## amorphous Si3N4 with surface densities of 4.3 NH2 and 4.3 NH per nm², reaction [C4H11N]* + MoO2Cl2 → [C4H11N]·MoO2Cl2 at a full inhibitor layer of butylamine (bound by BuNH2 → C4H11N*; 1.7 per nm²), 1.16 nm² periodic slab, gas held at 10 Pa
transition-state theory on rev-vdW-DF2//r2SCAN+rVV10 results
remark: not checked against measurements; an unconfirmed saddle; its edge-sharing tetrahedra may be unusually reactive; one patch of a glass that a learned potential made; the slab has a lower form; with estimated vibrations
log10 of net reaction events per site per second at 250 °C, disregarding competing reactions: 4.2
log10 of net reaction events per site per second at 400 °C, disregarding competing reactions: 4.2
log10 of net reaction events per site per second at 550 °C, disregarding competing reactions: 4.1